Calculated properties

DFT-r2SCAN run on LaRh3Ga2 (P6/mmm) finished: shear modulus = 76 GPa, Young's modulus = 196 GPa